Simulation summary

formula  space group  system  method  remark  defect formation energy [eV]
Sc-Rh-Zn compound ScRhZn4  F-43m  neutral Zn on the Rh site (ZnRh), 24-atom cell, from the pure elements  MACE-MPA-0 (machine-learned potential)  -  1.98
Ti4MoC4N  R-3m  neutral interstitial H (H_i), 40-atom cell, from the pure elements  optB86b-vdW  doubtful: it includes the strain energy of another functional's geometry  1.29
Ga5AlPSb5  P1  neutral P-on-Ga antisite (site 4 of 5), 24-atom cell, from the pure elements  optPBE-vdW  doubtful: it includes the strain energy of another functional's geometry  1.63
Sr2Ir4InSb3  P-4m2  neutral Sb vacancy (5-fold site), 40-atom cell, from the pure elements  DFT-r2SCAN  -  3.52
magnesium rhodium boride MgRh3B  Amm2  neutral Mg on the Rh site (MgRh) (14-fold site), 30-atom cell, from the pure elements  DFT-HSE06  doubtful: it includes the strain energy of another functional's geometry  0.54
Ca8AuBi5  I-4  neutral Bi-on-Ca antisite (site 2 of 2), 28-atom cell, from the pure elements  DFT-PBEsol  -  1.95
In4Ga2As5Sb  P1  neutral vacancy on the In sublattice (VIn) (site 1 of 4), 24-atom cell, from the pure elements  vdW-DF3-opt1  doubtful: it includes the strain energy of another functional's geometry  2.90
In4GaAl3P8  Cm  neutral P-on-In antisite (site 2 of 3), 32-atom cell, from the pure elements  PET-OMat-S+D3(BJ) (machine-learned potential)  -  1.84
ordered Mg0.5Zn0.5Sn2O3  -  neutral Mg on the Sn site (MgSn) (site 3 of 4) in a sheet, 36-atom cell, from the pure elements  MACE-MPA-0 (machine-learned potential)  -  -2.08
Ti-W-Pt-Al compound TiWPt2Al4  Pmm2  neutral vacancy on the Al sublattice (VAl) (site 2 of 4), 32-atom cell, from the pure elements  rev-vdW-DF2  doubtful: it includes the strain energy of another functional's geometry  2.21
ordered GeS0.25Se0.75  P21/m  neutral vacancy on the Se sublattice (VSe) (site 1 of 3), 32-atom cell, from the pure elements  r²SCAN+rVV10  -  2.51
MnGa2O4  I-4  neutral Mn vacancy, 35-atom cell, from the pure elements  DFT-PBEsol  -  2.31